| Formula | Space group | Case | Functional | Remark | Result |
|---|---|---|---|---|---|
| Ta<sub>3</sub>WCo<sub>2</sub> | Fmm2 | - | LDA | - | volume 14.4 Å³/atom |
| Hf3ZrTa2N6 | C2 | - | r²SCAN | - | E<sub>f</sub> -1.60 eV/atom |
| Sb<sub>2</sub>ScAlO<sub>6</sub> | R3m | +2.25% shear, axes [1-100] and [0001] | PBEsol | - | theoretical lowest direct band-gap energy E<sub>dir</sub> 3.170 eV |
| TiTaGaAl | Pmmm | - | MACE-MPA-0 (machine-learned potential) | - | Hill shear modulus 66.10 GPa; VRH Young's modulus 172.2 GPa; ν<sub>H</sub> 0.302; speed of sound (longitudinal, polycrystalline) 5.266 km s⁻¹; polycrystalline transverse sound velocity 2.802 km s⁻¹; Debye temperature (elastic) 369.5 K |
| K2Au2Se3S | Amm2 | - | HLE17 | doubtful | electron effective mass m* 0.87 m_e |
| Mg2CdZnTe4 | I-42m | - | PET-OMAD-S+D3(BJ) (machine-learned potential) | without LO-TO splitting | maximum zone-center phonon frequency (no LO-TO splitting) 275 cm-1 |
| BaZnOSe | P6<sub>3</sub>mc | lattice fixed to that of BaZnOS | HSE06 | - | theoretical lowest direct band-gap energy E<sub>dir</sub> 3.414 eV |
| ZrAl | Cmcm | lattice fixed to that of ZrSi | r²SCAN | - | softest optical mode frequency at q = 0 (negative if unstable) 147.3 cm-1 |
| ordered Zn<sub>0.5</sub>Hg<sub>0.5</sub>Se | Cm | +2% [001] uniaxial strain, lateral dimensions fixed | MACE-MPA-0 (machine-learned potential) | - | softest optical mode frequency at q = 0 (negative if unstable) 20.70 cm-1 |
| Ga<sub>5</sub>As<sub>3</sub>Se<sub>3</sub> | Pmm2 | - | PBEsol | without LO-TO splitting | maximum zone-center phonon frequency (no LO-TO splitting) 279 cm-1 |
| MgHgZn2Se4 | P-4m2 | - | r²SCAN | - | volume 25.2 Å³/atom |
| Pd<sub>5</sub>InGe | P4/mmm | - | MACE-MPA-0 (machine-learned potential) | - | bulk elastic modulus 137 GPa |
| SiBiSe<sub>3</sub> | P-31m | - | r²SCAN+D3(BJ) | - | theoretical lowest direct band-gap energy E<sub>dir</sub> 1.093 eV |
| B2ClBr5 | Pm | - | vdW-DF | - | bulk elastic modulus 7 GPa |
| Ge<sub>3</sub>C | P-3m1 | - | r²SCAN | - | C<sub>33</sub> 255.3 GPa; C<sub>44</sub> 59.85 GPa; ν<sub>H</sub> 0.251; H<sub>V</sub> (empirical estimate) 8.701 GPa; speed of sound (longitudinal, polycrystalline) 5.578 km s⁻¹; polycrystalline transverse sound velocity 3.218 km s⁻¹ |
| Ga<sub>3</sub>AlN<sub>3</sub>P | R3m | - | HSE06 | doubtful: it includes the strain energy of another functional's geometry | E<sub>f</sub> -0.49 eV/atom |